Relaxed structures from a DFT study of these cases:
- C on O's site with added H near the interface of amorphous SiO2 on amorphous InGaZnO4
- C on O's site near the interface of amorphous SiO2 on amorphous InGaZnO4

They can include metastable forms and reference structures, such as a clean host or a free molecule. Learned potentials proposed many of the starting structures, and made any amorphous part.

A periodic cell (CGa20HIn20O149Si35Zn20, net moment 1 μB), relaxed in r2SCAN:
246
Lattice="11 0 0 0 11 0 0 0 26.3236" pbc="T T T"
O 6.879 4.562 0.011
O 4.753 10.31 0.035
Si 9.313 10.088 0.113
O 7.622 9.985 0.178
O 9.766 0.563 0.421
O 6.714 1.908 0.401
O 1.547 7.498 0.516
Zn 8.844 2.157 0.604
O 4.633 3.781 0.56
Zn 0.471 5.795 0.556
Ga 6.27 0.172 0.715
O 2.161 2.522 0.705
O 2.111 10.45 0.808
In 5.402 5.816 0.948
O 9.573 6.046 0.982
O 6.655 7.475 1.147
O 9.995 9.055 1.189
In 8.643 7.565 1.91
Ga 0.908 8.731 1.908
Zn 2.995 3.895 1.968
O 9.035 3.305 2.13
In 1.904 1.028 2.183
O 1.076 4.765 2.171
O 6.043 10.787 2.475
O 4.287 5.432 2.687
Zn 4.615 9.383 2.708
Ga 10.683 3.656 2.824
O 2.71 8.471 2.829
O 5.965 2.878 3.123
O 10.947 7.504 3.104
O 0.717 10.253 3.139
O 0.414 2.036 3.247
O 3.518 10.938 3.335
O 3.109 2.532 3.408
Zn 7.841 2.593 3.435
O 8.141 8.555 3.652
Ga 5.549 4.538 3.789
Zn 3.644 7.008 3.769
Zn 7.458 10.325 3.791
O 7.008 5.662 3.889
Zn 0.811 5.934 3.884
In 5.055 1.218 3.988
O 8.545 0.905 4.128
Ga 2.24 9.864 4.143
O 5.12 8.237 4.28
O 10.364 4.579 4.455
In 10.621 0.65 4.595
In 9.938 8.22 4.8
Zn 6.836 7.431 4.861
O 2.397 6.162 4.96
Ga 2.541 2.2 5.149
O 6.247 10.902 5.249
O 1.695 0.557 5.368
In 8.409 4.979 5.374
O 7.316 3.196 5.483
O 4.756 4.6 5.45
O 2.524 9.026 5.707
O 10.143 9.985 5.762
O 4.238 1.866 5.854
O 8.573 6.988 5.852
Zn 5.104 9.351 5.947
O 0.161 7.111 6.146
O 10.11 1.908 6.245
O 1.852 3.57 6.206
In 7.949 1.248 6.252
Zn 10.879 3.705 6.276
Ga 3.136 4.969 6.294
Ga 1.883 7.532 6.549
Ga 5.657 3.537 6.714
O 6.238 7.988 6.972
O 9.495 4.812 7.255
In 2.013 10.512 7.255
O 6.178 1.859 7.454
O 2.958 6.359 7.473
Ga 9.97 6.674 7.523
O 4.236 10.143 7.483
Ga 4.549 0.973 7.613
O 6.636 4.93 7.602
Zn 9.947 9.95 7.691
O 7.946 10.707 7.788
O 4.012 3.909 7.896
Ga 7.472 8.891 7.984
O 2.779 1.284 8.129
O 1.628 8.659 8.239
Zn 10.432 1.735 8.283
Zn 5.719 6.589 8.343
O 9.195 8.221 8.261
O 0.314 0.034 8.435
O 8.562 2.242 8.385
Ga 2.439 3.017 8.511
Ga 7.945 3.998 8.59
O 0.609 3.301 8.753
O 0.312 6.233 8.831
Ga 7.025 1.209 9.147
In 2.267 6.956 9.428
O 5.158 0.649 9.49
O 4.364 7.61 9.452
Ga 10.759 4.703 9.649
O 6.826 8.945 9.715
In 4.756 9.609 9.677
O 6.607 3.152 9.769
Zn 4.881 4.065 9.855
O 8.925 4.928 9.854
Zn 1 9.681 9.993
O 3.174 3.028 10.278
O 6.235 5.96 10.4
O 3.417 5.583 10.673
O 7.691 0.556 10.764
O 2.937 10.196 10.775
O 10.376 10.271 10.888
In 8.418 9.514 10.964
O 1.436 8.022 11.132
In 3.428 1.175 11.158
Ga 4.772 6.771 11.204
Ga 7.911 5.738 11.26
O 9.704 2.38 11.417
O 0.447 4.92 11.366
Zn 2.276 4.215 11.537
In 7.523 2.496 11.614
O 8.956 7.261 11.613
Ga 10.649 0.864 11.827
O 1.355 1.603 11.993
O 4.77 8.472 12.048
O 5.361 1.998 12.061
In 0.161 6.878 12.352
Zn 10.239 3.812 12.575
C 7.629 4.403 12.64
In 2.716 8.947 12.743
O 7.62 9.373 12.924
O 4.586 5.885 13.165
O 9.938 0.034 13.429
O 3.511 0.874 13.366
O 2.139 6.838 13.441
Si 5.056 1.367 13.54
O 2.547 4.161 13.469
Zn 8.495 7.723 13.524
Ga 5.785 9.125 13.53
O 5.976 0.023 13.71
O 10.179 5.483 13.68
H 5.251 6.344 13.726
O 10.361 8.327 13.701
Zn 7.949 0.143 13.794
O 1.34 10.067 13.796
In 1.869 2.057 14.023
Si 3.088 5.624 13.952
O 10.826 2.719 14.153
Si 10.802 9.82 14.154
O 6.535 7.497 14.327
O 8.194 1.983 14.386
In 6.756 3.771 14.488
O 4.123 9.132 14.551
O 5.259 2.43 14.707
Si 9.559 2.484 15.122
Si 9.767 5.438 15.237
O 3.429 5.69 15.527
O 8.629 6.607 15.471
O 9.091 3.996 15.626
Si 6.979 6.686 15.691
O 10.324 9.956 15.721
O 6.34 5.249 15.804
O 2.082 2.091 16.017
Si 4.066 9.698 16.088
O 0.061 5.666 16.151
O 9.926 1.503 16.346
O 5.417 10.565 16.312
O 2.766 10.575 16.441
O 7.941 10.812 16.552
Si 9.558 10.962 16.72
Si 3.622 5.136 17.04
O 6.609 7.543 17.003
Si 2.475 1.03 17.134
O 4.394 3.735 17.059
O 4.153 8.501 17.167
Si 6.526 0.205 17.274
O 6.316 1.813 17.382
O 2.126 4.981 17.67
Si 0.601 5.511 17.66
Si 5.241 7.555 17.892
O 3.801 1.415 18.012
Si 4.961 2.533 17.952
O 4.5 6.128 17.983
O 1.304 0.9 18.241
O 9.987 10.683 18.244
O 0.543 7.002 18.299
O 10.617 4.521 18.489
O 6.449 10.594 18.773
Si 10.961 0.685 19.079
O 10.1 2.042 19.294
O 5.75 8.11 19.335
O 5.359 3.099 19.422
O 2.589 8.103 19.625
Si 1.135 7.393 19.739
Si 10.364 3.555 19.765
Si 5.86 9.634 19.926
O 3.135 4.051 20.429
O 4.328 9.967 20.356
O 0.327 0.053 20.511
O 0.156 8.418 20.517
O 1.307 6.031 20.582
O 0.678 3.503 20.692
Si 4.711 3.857 20.677
O 9.126 4.099 20.681
O 5.302 5.355 20.883
Si 3.329 8.816 20.887
Si 1.78 4.586 21.098
O 6.723 9.789 21.273
Si 0.62 9.729 21.369
O 4.057 7.644 21.75
O 2.185 9.554 21.757
O 4.947 2.999 22.026
Si 5.034 6.402 22.086
Si 8.822 3.964 22.266
O 6.489 6.976 22.436
O 7.528 3.041 22.515
O 1.934 4.731 22.692
O 8.908 8.044 22.85
O 10.831 9.827 22.752
Si 6.752 10.371 22.802
O 6.073 0.838 22.898
Si 6.103 2.438 23.002
O 10.153 3.413 22.994
O 8.547 5.412 22.999
O 8.333 10.609 23.121
Si 7.867 6.881 23.229
O 4.391 5.561 23.343
Si 9.433 9.476 23.431
Si 2.935 5.061 23.901
O 6.084 9.365 23.851
O 5.779 2.915 24.518
Si 10.565 3.431 24.566
O 2.373 6.342 24.737
O 0.738 2.348 24.802
O 2.978 3.689 24.772
O 7.593 6.916 24.837
O 9.691 9.407 25.014
O 2.988 0.923 25.107
O 2.829 9.089 25.071
O 10.903 4.923 25.158
O 9.129 3.163 25.316
Si 2.246 2.369 25.415
In 6.193 8.454 25.649
In 8.708 5.256 25.65
Si 2.755 7.583 25.714
Si 3.152 10.481 25.887
Si 5.942 3.232 26.097
O 4.308 7.295 26.199

A periodic cell (CGa20HIn20O149Si35Zn20, charge +1), relaxed in r2SCAN:
246
Lattice="11 0 0 0 11 0 0 0 26.3236" pbc="T T T"
O 6.865 4.537 0.027
Si 9.306 10.089 0.09
O 7.611 9.968 0.166
O 4.682 10.284 0.211
O 9.737 0.561 0.445
O 6.697 1.897 0.405
O 1.557 7.471 0.532
Zn 8.817 2.158 0.634
O 4.615 3.765 0.584
Zn 0.464 5.789 0.573
Ga 6.277 0.16 0.73
O 2.128 2.515 0.738
O 2.005 10.412 0.819
In 5.419 5.805 0.949
O 9.568 6.02 1.036
O 6.691 7.458 1.174
O 10.01 9.052 1.155
In 8.685 7.587 1.95
Ga 0.927 8.782 1.873
Zn 3.019 3.895 1.968
In 1.869 1.031 2.2
O 9.074 3.238 2.208
O 1.093 4.767 2.208
O 6.106 10.852 2.509
Zn 4.619 9.449 2.599
O 4.336 5.439 2.705
O 2.687 8.501 2.821
Ga 10.709 3.66 2.881
O 10.955 7.532 3.098
O 6.06 2.912 3.196
O 0.73 10.303 3.167
O 3.514 10.983 3.274
O 0.499 2.087 3.393
Zn 7.904 2.518 3.529
O 3.2 2.588 3.45
Zn 3.688 7.053 3.7
O 8.209 8.6 3.719
Ga 5.601 4.572 3.812
O 7.066 5.696 3.946
Zn 0.839 5.968 3.874
Zn 7.421 10.342 3.9
In 5.046 1.264 3.971
Ga 2.273 9.885 4.133
O 5.149 8.296 4.15
O 8.598 0.862 4.3
O 10.378 4.604 4.508
In 10.689 0.649 4.699
Zn 6.84 7.483 4.811
In 10.018 8.235 4.835
O 2.45 6.216 4.94
Ga 2.603 2.278 5.171
O 6.137 10.957 5.271
O 1.829 0.621 5.404
In 8.432 5.024 5.423
O 4.826 4.668 5.483
O 7.343 3.212 5.627
O 2.754 9.08 5.691
O 10.744 9.864 5.806
O 4.323 1.989 5.938
O 8.66 7.041 5.946
Zn 5.011 9.395 5.881
O 1.901 3.633 6.249
O 0.275 7.055 6.16
Zn 10.912 3.708 6.293
Ga 3.184 5.018 6.255
In 7.981 1.299 6.407
O 10.181 1.91 6.352
Ga 1.997 7.588 6.481
Ga 5.662 3.524 6.747
O 6.203 7.975 6.781
In 2.052 10.553 7.242
O 9.509 4.813 7.316
O 8.235 10.446 7.306
O 3.234 6.482 7.397
Ga 10.069 6.675 7.543
Ga 4.579 1.003 7.646
Zn 10.089 9.883 7.646
O 4.303 10.188 7.579
O 6.196 1.861 7.676
O 6.593 4.948 7.69
Ga 7.552 8.785 7.75
O 4.044 3.989 7.95
Zn 5.371 6.604 7.958
O 2.838 1.311 8.247
O 1.706 8.648 8.173
O 9.259 8.173 8.349
Zn 10.454 1.726 8.382
O 0.389 0.034 8.47
O 8.552 2.224 8.483
Ga 2.505 3.078 8.542
Ga 8.006 4.06 8.59
O 0.671 3.289 8.815
O 0.448 6.182 8.82
In 2.376 6.986 9.38
O 6.879 9.129 9.448
Ga 6.894 1.465 9.508
O 4.492 7.604 9.46
Ga 10.82 4.695 9.675
In 4.819 9.625 9.695
O 5.133 0.718 9.768
Zn 4.99 4.21 9.93
O 8.992 4.92 9.921
Zn 1.073 9.657 9.936
O 6.735 3.303 9.963
O 3.253 3.083 10.331
O 3.493 5.641 10.659
O 6.295 5.885 10.724
In 8.502 9.45 10.673
O 2.925 10.143 10.739
O 10.426 10.195 10.815
O 7.828 0.697 10.945
In 3.278 1.142 11.012
O 1.497 7.998 11.079
O 9.989 2.386 11.3
Ga 8.028 5.853 11.328
Ga 4.839 6.808 11.271
O 0.516 4.977 11.406
O 9.11 7.375 11.479
Zn 2.419 4.315 11.554
In 7.988 2.845 11.738
Ga 10.697 0.746 11.781
O 1.376 1.481 12.048
O 4.753 8.51 12.035
In 0.126 6.94 12.234
O 6.006 2.594 12.479
O 7.494 9.366 12.518
Zn 10.73 3.649 12.579
In 2.709 8.878 12.738
C 8.244 4.801 12.963
Zn 7.923 0.222 13.084
O 3.756 1.316 13.081
O 4.415 5.946 13.258
O 9.946 10.937 13.338
Zn 8.455 7.942 13.404
O 2.387 4.177 13.478
O 1.974 6.837 13.464
Ga 5.78 9.246 13.482
O 5.998 0.118 13.554
Si 5.293 1.593 13.562
O 9.66 5.208 13.617
O 10.332 8.233 13.71
O 1.328 9.997 13.79
O 8.292 1.924 14.05
In 1.976 2.022 14.015
Si 2.934 5.638 14
H 5.131 5.884 13.978
Si 10.781 9.753 14.139
O 10.89 2.689 14.224
In 6.802 3.805 14.387
O 6.804 7.964 14.499
O 4.108 9.226 14.487
O 5.397 2.414 14.933
Si 9.521 2.341 15.021
O 6 5.541 15.213
Si 9.534 5.238 15.301
O 3.21 5.645 15.579
Si 6.894 6.794 15.638
O 8.911 3.771 15.666
O 8.493 6.404 15.665
O 10.251 9.851 15.677
O 2.191 2.116 15.976
O 10.942 5.441 16.041
Si 4.056 9.72 16.056
O 9.845 1.366 16.243
O 5.398 10.59 16.284
O 2.749 10.589 16.419
O 7.897 10.702 16.685
Si 9.502 10.847 16.705
Si 2.494 1.047 17.12
O 4.431 3.768 17.079
Si 3.485 5.063 17.07
O 6.491 7.329 17.091
O 4.123 8.48 17.079
Si 6.483 0.171 17.322
O 6.334 1.785 17.455
Si 0.486 5.365 17.591
O 1.99 4.777 17.657
Si 5.099 7.497 17.91
O 3.803 1.421 18.01
Si 4.973 2.532 17.963
O 4.264 6.124 18.02
O 1.275 0.984 18.167
O 0.488 6.878 18.189
O 10.053 10.604 18.193
O 10.478 4.435 18.454
O 6.296 10.553 18.807
Si 10.972 0.648 19.029
O 10.053 1.959 19.288
O 5.593 8.075 19.345
O 5.328 3.089 19.443
Si 1.03 7.318 19.649
O 2.491 8.027 19.572
Si 10.298 3.477 19.757
Si 5.704 9.594 19.953
O 3.1 4.079 20.437
O 0.038 8.367 20.386
O 4.167 9.912 20.373
O 0.408 10.991 20.424
O 1.185 5.985 20.543
O 0.639 3.459 20.653
Si 4.672 3.844 20.692
O 9.072 4.008 20.691
O 5.311 5.321 20.897
Si 3.209 8.71 20.869
Si 1.713 4.565 21.083
Si 0.524 9.642 21.286
O 6.556 9.737 21.311
O 3.974 7.556 21.718
O 2.045 9.364 21.772
O 4.889 2.98 22.039
Si 4.986 6.359 22.093
Si 8.77 3.905 22.278
O 7.483 2.974 22.543
O 6.413 6.973 22.491
O 10.677 9.831 22.62
O 1.867 4.718 22.683
Si 6.616 10.334 22.833
O 5.961 0.81 22.927
O 8.845 8.004 22.859
Si 6.038 2.409 23.017
O 10.111 3.385 23.019
O 8.479 5.367 22.974
O 8.199 10.557 23.139
Si 7.817 6.831 23.232
O 4.341 5.504 23.336
Si 9.344 9.459 23.4
Si 2.881 5.028 23.892
O 5.943 9.364 23.918
O 5.726 2.904 24.533
Si 10.533 3.412 24.588
O 2.357 6.318 24.743
O 0.698 2.318 24.839
O 2.925 3.662 24.779
O 7.578 6.873 24.85
O 9.683 9.44 24.975
O 2.833 9.065 25.106
O 2.965 0.896 25.172
O 10.883 4.905 25.18
Si 2.209 2.345 25.442
O 9.101 3.159 25.351
In 8.701 5.251 25.691
Si 2.757 7.548 25.723
In 6.208 8.411 25.667
Si 3.11 10.449 25.943
Si 5.917 3.215 26.105
O 4.313 7.263 26.209

A periodic cell (CGa20HIn20O149Si35Zn20, charge +1), relaxed in r2SCAN:
246
Lattice="11 0 0 0 11 0 0 0 26.3236" pbc="T T T"
O 6.871 4.561 0.022
Si 9.312 10.096 0.114
O 4.731 10.305 0.113
O 7.617 9.972 0.173
O 6.706 1.911 0.405
O 9.739 0.569 0.466
O 1.55 7.488 0.523
Zn 8.842 2.179 0.623
O 4.625 3.778 0.579
Zn 0.457 5.795 0.567
Ga 6.287 0.172 0.731
O 2.162 2.508 0.727
O 2.08 10.416 0.835
In 5.399 5.819 0.941
O 9.553 6.058 0.976
O 6.604 7.514 1.188
O 10.004 9.058 1.187
In 8.618 7.587 1.879
Ga 0.949 8.744 1.887
Zn 3.04 3.877 1.975
In 1.964 1.017 2.207
O 9.101 3.301 2.171
O 1.126 4.761 2.174
O 6.121 10.79 2.503
O 4.356 5.412 2.723
Zn 4.702 9.361 2.679
Ga 10.759 3.634 2.841
O 2.793 8.45 2.819
O 0.043 7.498 3.098
O 6.051 2.855 3.175
O 0.776 10.222 3.192
O 0.493 2.022 3.29
O 3.584 10.932 3.323
O 3.184 2.536 3.449
Zn 7.921 2.56 3.47
O 8.211 8.537 3.668
Ga 5.632 4.525 3.802
Zn 3.73 7.001 3.771
Zn 7.544 10.317 3.808
O 7.091 5.647 3.926
Zn 0.909 5.936 3.869
In 5.129 1.192 4.02
Ga 2.336 9.822 4.126
O 8.621 0.894 4.175
O 5.205 8.228 4.274
O 10.476 4.566 4.484
In 10.7 0.619 4.622
In 10.038 8.218 4.777
Zn 6.932 7.423 4.863
O 2.489 6.134 4.992
Ga 2.63 2.17 5.181
O 6.339 10.887 5.284
O 1.771 0.541 5.416
In 8.517 4.955 5.365
O 4.874 4.55 5.487
O 7.425 3.182 5.56
O 2.684 9.025 5.703
O 10.104 9.98 5.775
O 4.305 1.785 5.914
O 8.717 6.953 5.864
Zn 5.187 9.349 5.933
O 0.303 7.155 6.146
In 8.042 1.198 6.307
O 10.209 1.895 6.256
O 1.971 3.541 6.292
Zn 10.977 3.684 6.272
Ga 3.256 4.942 6.297
Ga 2.049 7.518 6.538
Ga 5.793 3.502 6.759
O 6.332 7.972 6.926
O 9.584 4.78 7.29
In 2.193 10.502 7.267
O 3.304 6.424 7.433
O 6.294 1.824 7.506
Ga 10.081 6.661 7.479
O 4.369 10.075 7.55
Ga 4.713 0.898 7.681
O 6.679 4.916 7.719
Zn 10.035 9.915 7.708
O 4.13 3.906 7.939
O 8.024 10.659 7.902
Zn 5.421 6.532 7.982
Ga 7.562 8.801 8.018
Zn 10.577 1.697 8.245
O 1.804 8.621 8.225
O 2.961 1.242 8.303
O 9.305 8.176 8.275
O 8.716 2.19 8.428
O 0.461 10.989 8.378
Ga 2.557 3.014 8.498
Ga 8.08 3.972 8.615
O 0.501 6.179 8.731
O 0.729 3.245 8.789
Ga 7.212 1.143 9.268
In 2.373 6.997 9.449
O 5.348 0.525 9.565
Ga 10.904 4.695 9.606
O 4.615 7.409 9.573
O 6.797 3.026 9.758
O 6.959 8.839 9.768
In 4.893 9.465 9.77
Zn 5.069 3.878 9.906
O 9.065 4.989 9.866
Zn 1.081 9.726 9.956
O 3.279 3.088 10.303
O 3.022 10.181 10.722
O 10.392 10.331 10.725
O 3.205 5.738 10.851
O 7.83 0.555 11.001
In 3.531 1.162 10.978
In 8.515 9.466 10.982
O 5.976 5.26 11.114
O 1.479 8.142 11.143
O 0.53 4.969 11.337
O 9.72 2.552 11.386
Ga 4.703 6.622 11.45
Ga 8.448 5.758 11.459
Zn 2.383 4.183 11.63
O 9.238 7.385 11.614
Ga 10.549 0.928 11.656
In 7.609 2.676 11.722
O 1.281 1.62 11.902
O 5.42 2.074 12.01
C 6.955 4.8 12.147
O 4.774 8.451 12.061
In 0.334 6.905 12.373
Zn 10.738 3.711 12.585
In 2.71 9.091 12.736
O 7.566 9.211 12.968
O 9.874 0.009 13.248
O 3.54 0.802 13.152
Zn 7.897 0.207 13.38
Si 5.041 1.388 13.445
O 4.512 5.935 13.363
O 2.381 4.302 13.534
O 10.06 5.517 13.532
O 2.118 7.017 13.546
Ga 5.719 9.181 13.538
O 5.972 0.048 13.641
Zn 8.694 7.82 13.599
O 10.533 8.394 13.735
O 1.312 10.33 13.833
O 8.127 2.1 13.898
In 1.726 1.579 13.977
In 5.968 4.221 13.993
Si 2.993 5.724 14.031
H 5.392 6.85 14.081
Si 10.768 9.939 14.131
O 10.793 2.634 14.161
O 6.139 7.468 14.497
O 4.018 9.231 14.518
O 5.124 2.486 14.597
Si 9.345 2.531 14.9
Si 9.653 5.441 15.108
O 8.494 6.666 15.271
O 8.942 4.036 15.407
O 3.297 5.761 15.618
O 10.208 10.097 15.648
Si 6.883 6.61 15.745
O 6.323 5.15 15.755
O 2.11 1.944 15.894
O 10.885 5.691 16.101
Si 3.978 9.677 16.102
O 9.53 1.582 16.188
O 5.274 10.617 16.282
O 2.651 10.46 16.563
O 7.775 10.734 16.555
Si 9.361 0.042 16.654
Si 2.402 0.986 17.131
O 4.254 3.735 17.053
Si 3.473 5.131 17.096
O 6.617 7.374 17.122
O 4.194 8.42 17.081
Si 6.392 0.209 17.27
O 6.207 1.816 17.367
Si 0.444 5.518 17.619
O 1.957 4.947 17.667
Si 4.861 2.541 17.94
Si 5.19 7.486 17.937
O 3.707 1.408 18.015
O 4.378 6.096 18.052
O 1.17 1.009 18.169
O 9.867 10.787 18.155
O 0.444 7.01 18.256
O 10.449 4.556 18.462
O 6.304 10.59 18.765
Si 10.849 0.74 19.029
O 9.983 2.083 19.294
O 5.268 3.114 19.404
O 5.66 8.104 19.36
O 2.499 8.099 19.593
Si 1.037 7.396 19.702
Si 10.261 3.595 19.757
Si 5.754 9.637 19.938
O 0.254 0.052 20.422
O 3.074 4.092 20.435
O 4.22 9.96 20.36
O 0.048 8.426 20.459
O 0.607 3.533 20.64
O 1.212 6.05 20.569
Si 4.651 3.878 20.671
O 9.057 4.144 20.715
O 5.264 5.369 20.872
Si 3.226 8.799 20.874
Si 1.702 4.608 21.086
Si 0.515 9.737 21.307
O 6.623 9.803 21.281
O 3.973 7.633 21.734
O 2.069 9.53 21.73
O 4.904 3.021 22.018
Si 4.969 6.406 22.078
Si 8.772 3.971 22.298
O 7.488 3.032 22.537
O 6.42 6.981 22.462
O 1.855 4.729 22.686
O 10.713 9.873 22.677
Si 6.653 10.378 22.815
O 5.988 0.85 22.906
O 8.842 8.046 22.876
Si 6.048 2.45 23.004
O 10.117 3.423 23.008
O 8.483 5.409 23.061
O 8.23 10.603 23.157
O 4.324 5.548 23.32
Si 7.798 6.887 23.255
Si 9.363 9.494 23.427
Si 2.874 5.051 23.887
O 5.971 9.38 23.865
O 5.736 2.928 24.526
Si 10.543 3.425 24.578
O 2.333 6.338 24.731
O 0.708 2.333 24.829
O 2.933 3.683 24.772
O 7.536 6.932 24.867
O 9.696 9.448 25.001
O 2.966 0.907 25.143
O 2.829 9.082 25.088
O 10.889 4.914 25.175
O 9.106 3.164 25.329
Si 2.221 2.358 25.431
In 8.694 5.265 25.634
Si 2.743 7.566 25.706
In 6.15 8.465 25.654
Si 3.137 10.465 25.917
Si 5.929 3.231 26.1
O 4.295 7.267 26.181

A periodic cell (CGa20HIn20O149Si35Zn20, charge +1), relaxed in r2SCAN:
246
Lattice="11 0 0 0 11 0 0 0 26.3236" pbc="T T T"
O 6.876 4.545 0.011
Si 9.311 10.093 0.091
O 7.617 9.975 0.182
O 4.71 10.293 0.167
O 9.749 0.569 0.419
O 6.704 1.902 0.377
O 1.57 7.477 0.522
Zn 8.829 2.167 0.595
O 4.628 3.767 0.564
Zn 0.467 5.799 0.571
Ga 6.281 0.171 0.735
O 2.151 2.512 0.737
O 2.042 10.416 0.819
In 5.427 5.807 0.942
O 9.568 6.036 1.013
O 6.682 7.47 1.166
O 10.022 9.064 1.159
In 8.678 7.599 1.924
Ga 0.947 8.777 1.873
Zn 3.031 3.893 1.97
In 1.893 1.024 2.206
O 9.087 3.238 2.18
O 1.103 4.76 2.19
O 6.102 10.852 2.514
Zn 4.64 9.44 2.642
O 4.345 5.428 2.701
O 2.724 8.495 2.825
Ga 10.727 3.644 2.858
O 10.987 7.522 3.082
O 6.066 2.891 3.201
O 0.754 10.294 3.16
O 3.528 10.982 3.304
O 0.499 2.066 3.375
Zn 7.913 2.493 3.479
O 3.205 2.596 3.475
Zn 3.712 7.042 3.718
O 8.214 8.604 3.692
Ga 5.607 4.556 3.81
O 7.072 5.673 3.917
Zn 0.857 5.956 3.869
Zn 7.436 10.342 3.894
In 5.055 1.26 4.008
Ga 2.282 9.873 4.14
O 5.175 8.284 4.189
O 8.599 0.869 4.292
O 10.408 4.577 4.489
In 10.688 0.649 4.702
Zn 6.872 7.462 4.821
In 10.02 8.214 4.807
O 2.465 6.193 4.939
Ga 2.619 2.272 5.197
O 6.174 10.961 5.294
O 1.82 0.628 5.427
In 8.461 4.988 5.373
O 4.842 4.657 5.488
O 7.328 3.216 5.655
O 2.763 9.073 5.698
O 10.718 9.853 5.77
O 8.653 7.003 5.873
Zn 5.048 9.39 5.915
O 4.325 1.964 5.979
O 0.279 7.037 6.13
O 10.144 1.915 6.347
O 1.912 3.619 6.3
Zn 10.914 3.701 6.297
Ga 3.205 5.025 6.272
In 7.948 1.292 6.418
Ga 1.991 7.582 6.485
Ga 5.679 3.535 6.768
O 6.235 7.982 6.819
O 9.505 4.797 7.284
In 2.102 10.547 7.253
O 3.254 6.504 7.392
O 8.251 10.469 7.356
Ga 10.086 6.636 7.522
Zn 10.113 9.859 7.624
O 4.32 10.202 7.597
Ga 4.615 1.015 7.728
O 6.206 1.916 7.739
O 6.549 4.923 7.813
Ga 7.578 8.799 7.788
O 4.028 3.997 7.937
Zn 5.386 6.643 8.015
O 1.683 8.644 8.16
O 2.855 1.313 8.331
Zn 10.433 1.708 8.347
O 9.284 8.143 8.28
O 0.412 0.042 8.412
Ga 2.472 3.106 8.5
O 8.543 2.232 8.554
Ga 7.999 4.056 8.664
O 0.64 3.258 8.83
O 0.499 6.148 8.773
In 2.393 7.01 9.384
O 4.488 7.62 9.491
O 6.899 9.123 9.488
Ga 6.936 1.518 9.63
Ga 10.843 4.7 9.682
In 4.844 9.62 9.734
O 5.163 0.717 9.786
Zn 4.989 4.231 9.851
O 9.022 5.048 9.852
Zn 0.994 9.662 9.912
O 6.738 3.331 10.132
O 3.231 3.112 10.303
O 3.523 5.629 10.606
O 6.352 5.974 10.747
O 2.884 10.124 10.683
O 10.34 10.333 10.682
In 3.12 1.146 10.828
In 8.447 9.53 10.768
O 7.796 0.715 11.086
O 1.46 8.039 11.073
Ga 8.117 6.023 11.2
O 9.784 2.577 11.368
O 0.561 5.009 11.387
Ga 4.838 6.745 11.374
O 9.182 7.533 11.434
Ga 10.463 0.891 11.649
Zn 2.491 4.325 11.591
O 1.211 1.532 11.906
In 7.823 3.026 12.095
O 4.734 8.497 12.053
In 0.141 6.948 12.245
Zn 10.932 3.609 12.576
O 7.485 9.359 12.643
O 5.75 2.702 12.718
In 2.702 8.992 12.68
O 3.603 1.029 12.895
C 8.39 5.075 12.889
Zn 7.855 0.252 13.163
O 4.444 5.785 13.189
O 9.892 10.96 13.244
O 2.334 4.289 13.496
O 2.033 6.998 13.485
Zn 8.482 7.931 13.471
Ga 5.755 9.176 13.519
O 5.926 0.091 13.58
Si 5.044 1.443 13.556
H 7.637 5.286 13.643
O 9.765 5.319 13.555
O 10.39 8.306 13.695
O 1.309 10.199 13.791
Si 2.955 5.743 13.929
In 1.754 1.45 13.967
O 8.221 1.974 14.017
Si 10.739 9.845 14.095
O 10.852 2.584 14.167
In 5.194 4.069 14.4
O 6.71 7.796 14.458
O 4.054 9.229 14.49
O 4.722 2.169 14.951
Si 9.447 2.42 14.983
Si 9.608 5.312 15.257
O 6.397 5.252 15.414
O 3.38 5.659 15.516
O 9.024 3.871 15.611
O 8.623 6.557 15.577
Si 6.972 6.704 15.646
O 10.24 9.959 15.634
O 1.99 1.935 15.883
O 0.017 5.542 16
Si 4.029 9.672 16.072
O 9.715 1.444 16.23
O 5.363 10.547 16.295
O 2.717 10.503 16.488
O 7.854 10.686 16.63
Si 9.45 10.917 16.673
O 4.432 3.799 16.963
Si 2.421 0.998 17.098
Si 3.506 5.121 17.056
O 6.542 7.287 17.077
O 4.149 8.406 17.054
Si 6.458 0.173 17.288
O 6.28 1.789 17.355
O 2.014 4.835 17.601
Si 0.501 5.421 17.557
O 3.734 1.482 17.928
Si 4.937 2.546 17.88
Si 5.162 7.48 17.902
O 4.319 6.107 18.043
O 1.261 0.949 18.212
O 0.506 6.918 18.185
O 9.99 10.654 18.163
O 10.506 4.475 18.416
O 6.31 10.606 18.798
Si 10.916 0.667 19.029
O 10.032 2.006 19.259
O 5.289 3.131 19.348
O 5.653 8.102 19.317
Si 1.05 7.34 19.647
O 2.508 8.05 19.555
Si 10.302 3.521 19.721
Si 5.74 9.62 19.934
O 4.199 9.929 20.338
O 0.293 0.009 20.443
O 3.101 4.08 20.427
O 0.056 8.379 20.391
O 1.211 6.002 20.53
O 0.642 3.479 20.618
Si 4.68 3.859 20.642
O 9.092 4.066 20.67
Si 3.227 8.745 20.844
O 5.304 5.343 20.852
Si 1.717 4.574 21.071
Si 0.521 9.664 21.287
O 6.589 9.76 21.291
O 3.982 7.585 21.697
O 2.067 9.437 21.722
O 4.942 2.982 21.971
Si 4.983 6.371 22.06
Si 8.795 3.935 22.259
O 7.519 2.987 22.514
O 6.414 6.971 22.465
O 1.86 4.716 22.672
O 10.723 9.795 22.659
O 8.838 8.017 22.843
Si 6.656 10.353 22.816
O 5.996 0.827 22.912
Si 6.071 2.427 22.984
O 10.139 3.415 22.996
O 8.487 5.383 22.975
O 8.242 10.578 23.111
Si 7.81 6.846 23.222
O 4.333 5.506 23.293
Si 9.359 9.458 23.401
Si 2.881 5.035 23.875
O 5.992 9.372 23.894
O 5.746 2.932 24.496
Si 10.549 3.431 24.57
O 2.365 6.331 24.721
O 0.708 2.335 24.835
O 2.933 3.673 24.769
O 7.566 6.888 24.838
O 9.666 9.423 24.98
O 2.845 9.073 25.093
O 2.972 0.905 25.158
O 10.894 4.921 25.17
O 9.11 3.174 25.318
Si 2.22 2.354 25.438
In 8.707 5.266 25.665
Si 2.766 7.556 25.708
In 6.201 8.433 25.661
Si 3.129 10.457 25.928
Si 5.928 3.224 26.076
O 4.321 7.263 26.19
